1. reaction SiN(C(CH3)(NCH(CH3)2))(CH(CH3)2)* → iPr-amd* + Si* on Co/Si-terminated CoSi2(110), iPr-amd: N,N'-diisopropylacetamidinate: optB88-vdW//rev-vdW-DF2 (remark: not checked against measurements) energy of reaction with all species adsorbed separately 0.23 eV
2. the gas-phase protolysis VOCl3 + H2O2 → VO(OOH)Cl2 + HCl: ωB97X-D3(BJ) V-O distance (new bond, first product) 1.77 angstrom, Mayer bond order of the new V-O bond in the first product 1.22, partial atomic charge (Hirshfeld) on V in product 1 0.48 e, r(H–Cl) for the bond formed in the second product 1.28 angstrom, BO_Mayer(H–Cl) of the new bond in product 2 0.99
3. amorphous Ga2O3 (a-Ga2O3), nearest metal to an H on metal at an O vacancy holding two H (charge +2): LAK ΔSCF on r2SCAN geometries (remark: not checked against measurements; a learned potential made the glass; without the cell's charged background, about 0.2 eV higher per unit of positive charge) Ga 2p XPS binding-energy shift from the element's average in the defect-free film (mean over 8 Ga-occupied sites) 0.33 eV, minimum Ga 2p core-level binding-energy shift over 8 Ga sites (relative to the Ga mean in the defect-free film) -0.35 eV, E_b(Ga 2p, highest of 8 Ga sites) − E_b(Ga 2p, defect-free film mean) 0.65 eV, mean Ga 2p binding-energy shift of the 4 sites coordinated by 3 O and 1 H, referenced to the mean for Ga in the defect-free film 0.14 eV, mean Ga 2p binding-energy shift of the 4 sites coordinated by 4 O and 1 H, referenced to the mean for Ga in the defect-free film 0.52 eV
4. amorphous mixed oxide of indium, gallium and zinc in the atomic proportions 2:1:3, O atom (bonded to 3 In and 1 Zn; 3.15 Å from the defect) at an O vacancy (charge 0; the missing O was bonded to 2 In and 1 Zn; nearest metals In at 2.0 Å, Zn at 2.3 Å, In at 2.6 Å, Zn at 2.6 Å and In at 3.0 Å): r2SCAN (remark: not checked against measurements; a learned potential made the glass; it may ionize in a larger cell; with the core hole its sign may differ) initial-state O 1s core-level shift (CLS) from the mean O binding energy in the defect-free film 0.14 eV, ΔE_B(O 1s, initial state) with respect to the same site in the defect-free cell 0.00 eV